Simulation summary

Rh1 Ru3 in Pm-3m, cubic; PET-OMAD-S (machine-learned potential); bulk modulus: 310 GPa
Zn5S3SeTe in Imm2; Stillinger-Weber (force field); bulk modulus: 87 GPa
AgCuAl2 in Imm2; PET-MAD-S 1.6 (machine-learned potential); bulk modulus: 98 GPa
Ge5Si7 in Cm; PBEsol; bulk modulus: 84 GPa
Ga1 In1 O3 in R-3, rhombohedral; PBEsol; bulk modulus: 189 GPa
Co4AgPd3 in R-3m; EAM (force field); bulk modulus: 186 GPa
SnSi5Ge3C3 in Pm; PET-MAD-S 1.6 (machine-learned potential); bulk modulus: 105 GPa
Cs1 K2 Rb1 Se6 in Cm, monoclinic; PET-OMat-S+D3(BJ) (machine-learned potential); bulk modulus: 17 GPa
Ba2 O6 Ti1 Zr1 in P4/mmm, tetragonal; PBEsol; bulk modulus: 171 GPa
Ga8P6AsSb in Cm; GFN1-xTB (tight binding); bulk modulus: 65 GPa
diamond cubic Si in Fd-3m; PBE; bulk modulus: 89 GPa [experimental value: bulk modulus 98 GPa (diamond)]
B6 Hf1 Y2 in R-3m, rhombohedral; r2SCAN; bulk modulus: 194 GPa